Cs2CaI4 in I4/mmm by HISS => theoretical direct band gap 5.298 eV, hole effective mass (harmonic mean over directions) 1.785 m_0
TlBr (thallium bromide) in P63/mmc, hexagonal, Hg-on-Tl substitution (Hg_Tl), 1 of 18 replaced by r²SCAN => total spin moment per cell 1 μ_B, max. atomic spin moment ms 0.444 μ_B
Ca4Ga2N (calcium gallium nitride) in I41/amd, tetragonal, (110) slab, 8.4 Å thick by r²SCAN => D(E) averaged from about 0.2 eV below to about 0.2 eV above EF 0.358 states/eV per atom
Cs3Rb2AuBi2 in R-3m, neutral Rb vacancy, 32-atom cell by WC => theoretical maximum gap around the Fermi energy 0.389 eV, theoretical HOMO-LUMO gap 0.000 eV
AlB2-type TiB2 in P6/mmm, Sn substituting for Ti, 1 in 8 by PET-OMat-S (machine-learned potential) => substitutional energy 7.31 eV
trigonal BaSi2, neutral H at an interstitial site (H_i), in the barium-rich limit, using a cell of 27 atoms by AM05 (remark: doubtful: it includes the strain energy of another functional's geometry) => defect formation energy -0.15 eV
La2In intermetallic in Pnma, orthorhombic, (001) slab, 19.5 Å thick by HSE12 => theoretical energy gap 0.00 eV
Ti2RhSi2 (titanium rhodium silicide) in P4/mbm, tetragonal, (100) slab, 6.1 Å thick by vdW-DF3-opt1 => work function Φ 4.32 eV
Zr3RhGa5 in P-62m, (10-10) surface, 11.4 Å film by GGA-PBEsol => work function Φ 3.63 eV
tetragonal PbTiO3 by GW (G0W0 from HSE06) => theoretical energy gap 3.83 eV
BeZnTe2 (beryllium zinc telluride) in Pmc21, orthorhombic by WC (remark: doubtful: it includes the strain energy of another functional's geometry) => enthalpy of formation -0.37 eV per atom
ordered ZnSe0.5Te0.5 (110) surface in I-42d, tetragonal, 14.5 Å thick by HSE06 => electron affinity 3.46 eV
NaGaO2, (010) film, about 7 Å thick, with K for the outermost Na by HSE06 => theoretical direct band gap 3.995 eV
TaNi4Al5 intermetallic in P4/mmm, tetragonal, (110) slab, 8.0 Å thick by HSE06 => theoretical energy gap 0.00 eV
CdI2 (cadmium iodide) in R-3m, rhombohedral, nanosheet, 4L by PET-OMat-S+D3(BJ) (machine-learned potential) => cleavage energy Ecl 0.22 J m-2
Y4Au3Zn intermetallic in P4/mmm, tetragonal by GGA-PBEsol => volume 22.2 Å³/atom